[PBEsol ΔSCF on r2SCAN+rVV10 geometries] clean NiSi(010) slab (Miller indices referred to the Pnma cell with b shortest), C atom (bonded to H and 2 C, and to Ni of the surface; one of 2 alike) of intact adsorbed CoCp(CO)2, coverage 0.89 × 10¹⁴ cm⁻² (remark: its lab check passed, but had no case like this; the thin slab distorts; the surface is metastable, as it has a lower form; partly dissociated, with a bond stretched by over 18%; a bond of the surface opens): core-level C 1s binding energy (from the Fermi level, calibrated to one measured line) = 284.09 eV
[transition-state theory with Eckart tunneling on PW6B95-D3(BJ)//ωB97X-D3(BJ)] abstraction reaction SiH2(CH3)2 + OH → SiH(CH3)2 + H2O in the gas phase (remark: overstated, as the saddle lies below the reactants): log10 of the rate constant in cm³ molecule⁻¹ s⁻¹ (100 °C, high-pressure limit) = -10.6, log10 of the rate constant in cm³ molecule⁻¹ s⁻¹ (200 °C, high-pressure limit) = -10.8, log10 of the rate constant in cm³ molecule⁻¹ s⁻¹ (300 °C, high-pressure limit) = -10.8, log10 of the rate constant in cm³ molecule⁻¹ s⁻¹ (400 °C, high-pressure limit) = -10.9
[transition-state theory on r2SCAN+rVV10] clean (100) surface of TiN, reaction benzaldehyde → C7H5O* + H* (by C-H scission, on the surface's metal atoms), surface cell area 1.16 nm², p = 10 Pa (remark: this method missed its lab check on sticking probabilities): Arrhenius activation energy of the reaction from the adsorbed state (250 °C) = 1.83 eV, log10 of the prefactor of the reaction from the adsorbed state in s⁻¹ (250 °C) = 13.6, log10 of the rate constant of the reaction from the adsorbed state in s⁻¹ (250 °C) = -4.0, log10 of the reaction probability per collision (250 °C) = -1.2
[rev-vdW-DF2] reaction Ta((CH3)3CN)(N(CH3)2)3(NH3)* → Ta((CH3)3CN)(N(CH3)2)3(NH2)* + H* on N-terminated ε-TaN(10-11) (remark: further bonds break past the saddle): N-H distance in the transition state (breaking bond) = 1.46 Å, magnitude of the transition state's imaginary frequency (rigid slab) = 1138 cm-1, net Bader charge on the adsorbate in the transition state = -0.65 e, zero-point correction to the forward barrier = -0.19 eV
[LAK on r2SCAN geometries] amorphous InGaZnO4, Ga atom (bonded to 5 O; 3.04 Å from the defect) at an O vacancy holding one H (charge -1; as H on metal; the missing O was bonded to 1 In, 1 Ga and 1 Zn; nearest metals In at 1.5 Å, Ga at 1.6 Å, Ga at 2.6 Å, Ga at 3.5 Å and Ga at 3.6 Å) (remark: such values missed their lab check; a learned potential made the glass; the structure isn't a minimum in HSE06; metals trap two of the electrons, and in HSE06 such forms are almost never as stable as charge +1): quadrupole coupling C_Q of ⁷¹Ga = 9.7 MHz
[r2SCAN + transition-state theory with a kT/h prefactor] V_O near the interfaces of a HfO2/SiO2 bilayer on Si(001), 0.7 Å into the amorphous SiO2 from interface 1, the upper (001) face of Si against SiO2, total charge 0, reaction: Si-Si + HF → Si-F + H-Si (remark: one path at one site in one model; an end point may not be fully relaxed; the reactants have a lower arrangement; not checked against measurements): log10 of the zero-point-corrected forward rate per second (at 125 °C) = 1.3, log10 of the zero-point-corrected forward rate per second (at 400 °C) = 6.3
[CCSD(T)//ωB97X-D3(BJ)] ion-pair production in the gas phase (e + IrClBr → IrCl⁺ + Br⁻ + e) (remark: not checked against measurements): thermochemical threshold energy at 0 K = 9.22 eV
[DD-PBE0 on HSE06 geometries] corundum (aluminum oxide), V_O-C_O complex, charge +1, spin 1/2, about C1 symmetry, nucleus: O with 4 Al at 1.81 to 2.06 Å, 2.55 Å from the atom with the most spin: isotropic ¹⁷O hyperfine coupling a = -16.1 MHz, axial ¹⁷O hyperfine coupling b (A∥ = a + 2b) = -4.18 MHz, quadrupole coupling eQVzz/h of ¹⁷O = 2.43 MHz, net spin on the atom (in its Voronoi cell) = 0.022 electrons
[r2SCAN+rVV10//rev-vdW-DF2] reaction Zr(N(CH3)2)2(Cp)* → Zr(N(CH3)2)2* + (Cp)* on Si-terminated ZrSi2(021) (axes c < a < b) (remark: the same calculation in rev-vdW-DF2 missed its lab check; the saddle has no imaginary mode on a rigid slab; the barrier may be far too high, as the path may not begin at the reactant's lowest pose; DFT didn't follow the whole path): activation barrier from the adsorbed reactant = 1.90 eV
[r²SCAN] non-crystalline In-Ga oxide of metal composition In:Ga = 1:5, O atom (neighbours Ga at 1.89 Å (which has 3 O), Ga at 1.91 Å (5 O), In at 2.04 Å (6 O); 3.63 Å from the defect) at an O vacancy holding one H (charge 0; as H on metal; the missing O was bonded to 3 Ga; nearest metals Ga at 1.9 Å, Ga at 1.9 Å, Ga at 2.0 Å, Ga at 3.1 Å and Ga at 3.6 Å) (remark: a learned potential made the glass; this form is never the stable one in HSE06): net s spin on the atom (in its PAW sphere) = 0.007 electrons, net p spin on the atom (in its PAW sphere) = 0.050 electrons
[HISS] Si (silicon), Na_i-Pt_Si complex, net spin moment: 1 μB for charge 0, 0 μB for charge -1 (remark: the spin is unsure): mass-weighted displacement ΔQ between the charge states (0/-1) = 1.84 amu^½ Å, largest displacement of an atom between the charge states (0/-1) = 0.11 Å
[r2SCAN on HSE06 geometries] α-quartz silica, O_i-Ge_Si complex, charge -1, spin 1/2, about C1 symmetry, nucleus: O with 1 Si at 1.60 Å and 1 Ge at 1.76 Å, 2.65 Å from the atom with the most spin (remark: in a test radical the isotropic part was over 25% off the all-electron value): isotropic ¹⁷O hyperfine coupling a = 6.07 MHz, axial ¹⁷O hyperfine coupling b (A∥ = a + 2b) = 0.31 MHz